First-principles data

According to r2SCAN+rVV10//rev-vdW-DF2, the reaction Mo((CH3)3CN)2(N(CH3)2)2* → Mo((CH3)3CN)2(CH3NCH2)(N(CH3)2)* + H* on Mo(321) precovered with 1.8 (CH3)3CN per nm² (in-plane cell area 1.67 nm²) (remark: the same calculation in rev-vdW-DF2 missed its lab check on clean surfaces' barriers; the clean surface's value is doubtful) has a TS energy shift, covered minus clean surface, gas-referenced of 1.12 eV.

At the r2SCAN+rVV10//rev-vdW-DF2 level, the bond-breaking step CH3OH* → CH2OH* + hydrogen adatom on iridium (111) with a preadsorbed CH2CHCH2 density of 2.9 nm⁻² (in-plane cell area 1.03 nm²) (remark: the same calculation in rev-vdW-DF2 missed its lab check on clean surfaces' barriers; it binds differently on the clean surface) shows a TS energy shift, covered minus clean surface, gas-referenced of 0.29 eV.

At the rev-vdW-DF2 level, the reaction RhF6* + Si* → RhF5* + SiF* on Rh(111) precovered with 9.9 Si per nm² (1.01 nm² cell) (remark: this method missed its lab check on clean surfaces' barriers; the surface itself rearranges; only an estimate, as no saddle converged) shows a TS energy shift, covered minus clean surface, gas-referenced of -1.73 eV.

According to rev-vdW-DF2, the reaction Ru(acac)2(CO)2* + O* → Ru(acac)(CO)2* + CH3C(O)2CHC(CH3)O* on Ru(10-15) precovered with 5.9 O per nm² (1.69 nm² cell, acac: acetylacetonate) (remark: this method missed its lab check on clean surfaces' barriers; the barrier may be too high, as the path starts above the reactants' lowest state; the saddle has no imaginary mode on a rigid slab; the layer rearranges into a higher form than its reference, and a lower one may exist; the search may have missed a lower arrangement of the layer; the clean surface was searched harder than the layer; DFT didn't follow the whole path; the clean surface's cell may differ in width; the clean surface's value is doubtful; it binds differently on the clean surface) has a TS energy shift, covered minus clean surface, gas-referenced of 3.03 eV.